Compound  Space group  System  Theory  Remark  Result
α-quartz silicon(IV) oxide  -  C_Si-V_O, charge state -2  r2SCAN  such values missed their lab check  initial-state O 1s BE shift vs. pristine bulk (one atom, 3.4 Å from defect center) -1.60 eV; initial-state O 1s BE shift vs. pristine bulk (one atom, 3.7 Å from defect center) -1.31 eV; initial-state O 1s BE shift vs. pristine bulk (one atom, 4.0 Å from defect center) -1.25 eV; initial-state O 1s BE shift vs. pristine bulk (one atom, 4.1 Å from defect center) -1.32 eV; initial-state O 1s BE shift vs. pristine bulk (one atom, 4.5 Å from defect center) -1.98 eV; initial-state O 1s BE shift vs. pristine bulk (one atom, 5.2 Å from defect center) -2.00 eV
cassiterite (tin(IV) oxide)  -  Nb_Sn-V_Sn, charge state -3  r2SCAN  such values missed their lab check  initial-state chemical shift of the O 1s binding energy with respect to the defect-free host, averaged over 2 atoms located 1.4 Å from the center of the defect -1.22 eV; initial-state chemical shift of the O 1s binding energy with respect to the defect-free host, averaged over 2 atoms located 2.6 Å from the center of the defect -2.27 eV; initial-state chemical shift of the O 1s binding energy with respect to the defect-free host, averaged over 2 atoms located 2.7 Å from the center of the defect -0.90 eV; initial-state O 1s core-level binding energy shift relative to the pristine crystal, averaged over 2 atoms at 3.5 Å from the defect center (lower value of 2 inequivalent site types at that distance) -2.65 eV; O 1s BE(defective) − BE(pristine), initial state only, 2-atom mean for the higher-valued of 2 kinds of site at 3.5 Å from the defect centre -1.05 eV; initial-state O 1s BE shift vs. pristine bulk (one atom, 3.9 Å from defect center) -0.87 eV
monoclinic gallium sesquioxide  -  Ga_i defect, charge state +1  r2SCAN  such values missed their lab check  initial-state O 1s core-level binding-energy shift relative to the perfect crystal, averaged over 2 atoms 2.0 Å from the defect center (3rd highest value among 3 site types at that distance) 0.17 eV; initial-state ΔEB(O 1s) w.r.t. perfect crystal (one atom at r = 2.0 Å from defect center, 2nd highest value of 3 site types at this r) 0.30 eV; oxygen 1s initial-state core-level shift (CLS) in binding energy with respect to the pristine crystal, for the one atom with the highest value among 3 inequivalent types 2.0 Å from the center of the defect 1.20 eV; initial-state O 1s BE shift vs. pristine bulk (one atom, 3.1 Å from defect center) 0.59 eV; initial-state chemical shift of the O 1s binding energy with respect to the defect-free host, averaged over 2 atoms located 3.2 Å from the center of the defect 0.53 eV; initial-state O 1s BE shift vs. pristine bulk (one atom, 3.4 Å from defect center) 0.21 eV
c-diindium trioxide  -  Li_In defect, q = -2, 6-fold coordinated In site, host In–O bond lengths 2.13–2.23 Å  r2SCAN  such values missed their lab check  initial-state chemical shift of the O 1s binding energy with respect to the defect-free host, averaged over 2 atoms located 2.1 Å from the center of the defect -1.33 eV; initial-state O 1s BE shift vs. pristine bulk (one atom, 2.3 Å from defect center) -1.33 eV; initial-state O 1s core-level binding energy shift relative to the pristine crystal, averaged over 2 atoms at 2.4 Å from the defect center (lower value of 2 inequivalent site types at that distance) -1.40 eV; initial-state chemical shift of the oxygen 1s binding energy, referenced to the perfect lattice, for the atom with the higher value of 2 distinct kinds lying 2.4 Å from the centre of the defect -1.34 eV
InGaZnO4 (indium gallium zinc oxide)  P2/m, #10  V_O-V_Zn, ordered rows of gallium and zinc, defect charge 0, at the oxygen position 1.88 to 2.15 Å from 2 Ga and 1.97 Å from 2 Zn  r2SCAN  such values missed their lab check  initial-state chemical shift of the oxygen 1s binding energy, referenced to the perfect lattice, for the atom with the higher value of 2 distinct kinds lying 3.1 Å from the centre of the defect 0.82 eV; initial-state O 1s BE shift vs. pristine bulk (one atom, 3.3 Å from defect center) 0.28 eV; initial-state O 1s core-level binding-energy shift relative to the perfect crystal (single atom 4.2 Å from the defect center, lower value of the 2 inequivalent sites at that distance) 0.29 eV; initial-state chemical shift of the oxygen 1s binding energy, referenced to the perfect lattice, for the atom with the higher value of 2 distinct kinds lying 4.2 Å from the centre of the defect 0.36 eV
monoclinic zirconium(IV) oxide  -  Bi_Zr defect, charge state -1  r2SCAN  such values missed their lab check  initial-state O 1s BE shift vs. pristine bulk (one atom, 3.7 Å from defect center) -0.18 eV; initial-state O 1s BE shift vs. pristine bulk (one atom, 4.3 Å from defect center) -0.28 eV; initial-state O 1s BE shift vs. pristine bulk (one atom, 4.6 Å from defect center) -0.28 eV
α-aluminum(III) oxide  -  C_Al-N_O, charge state -2  r2SCAN  such values missed their lab check  initial-state O 1s BE shift vs. pristine bulk (one atom, 2.9 Å from defect center) -0.55 eV; initial-state chemical shift of the O 1s binding energy with respect to the defect-free host, averaged over 2 atoms located 3.1 Å from the center of the defect -0.53 eV; initial-state O 1s BE shift vs. pristine bulk (one atom, 3.4 Å from defect center) -2.01 eV; initial-state O 1s BE shift vs. pristine bulk (one atom, 5.1 Å from defect center) -1.11 eV
monoclinic hafnium(IV) oxide  -  C_O-Mg_Hf, q = +2, 3-fold coordinated O site, host O–Hf bond lengths 2.04–2.14 Å  r2SCAN  such values missed their lab check  initial-state O 1s BE shift vs. pristine bulk (one atom, 4.1 Å from defect center) 0.88 eV
rutile GeO2  P42/mnm  N on O's site next to a vacancy of O, charge -1  r2SCAN  such values missed their lab check  initial-state O 1s BE shift vs. pristine bulk (one atom, 2.6 Å from defect center) -0.27 eV; initial-state O 1s BE shift vs. pristine bulk (one atom, 2.7 Å from defect center) -0.43 eV; initial-state Ge 2p BE shift vs. pristine bulk (one atom, 2.7 Å from defect center) -0.61 eV; initial-state O 1s BE shift vs. pristine bulk (one atom, 2.9 Å from defect center) -0.01 eV; initial-state Ge 2p BE shift vs. pristine bulk (one atom, 2.9 Å from defect center) -0.54 eV; initial-state O 1s BE shift vs. pristine bulk (one atom, 3.3 Å from defect center) -0.29 eV
HfZrO4  Pc  Al on Hf's site next to interstitial H, polar orthorhombic phase, Hf and Zr in alternate (001) planes, charge -2  r2SCAN  such values missed their lab check  initial-state O 1s BE shift vs. pristine bulk (one atom, 3.2 Å from defect center) -0.57 eV; initial-state chemical shift of the O 1s binding energy with respect to the defect-free host, averaged over 2 atoms located 3.3 Å from the center of the defect -0.34 eV; initial-state O 1s BE shift vs. pristine bulk (one atom, 3.4 Å from defect center) -0.36 eV; initial-state O 1s BE shift vs. pristine bulk (one atom, 3.6 Å from defect center) -0.21 eV; initial-state O 1s BE shift vs. pristine bulk (one atom, 3.8 Å from defect center) -0.03 eV; initial-state O 1s BE shift vs. pristine bulk (one atom, 4.9 Å from defect center) -0.63 eV
cubic yttrium sesquioxide  Ia-3, #206  H_i-H_i, charge state 0  r2SCAN  such values missed their lab check  initial-state O 1s BE shift vs. pristine bulk (one atom, 4.2 Å from defect center) -0.21 eV; initial-state O 1s BE shift vs. pristine bulk (one atom, 4.5 Å from defect center) -0.15 eV; initial-state O 1s BE shift vs. pristine bulk (one atom, 4.7 Å from defect center) 0.19 eV; initial-state O 1s BE shift vs. pristine bulk (one atom, 4.9 Å from defect center) 0.21 eV; initial-state O 1s BE shift vs. pristine bulk (one atom, 5.9 Å from defect center) 0.18 eV
wurtzite zinc monoxide  -  Li_Zn-S_O, charge state -1  r2SCAN  such values missed their lab check  initial-state chemical shift of the O 1s binding energy with respect to the defect-free host, averaged over 3 atoms located 2.4 Å from the center of the defect -1.09 eV; initial-state O 1s BE shift vs. pristine bulk (one atom, 3.2 Å from defect center) -0.48 eV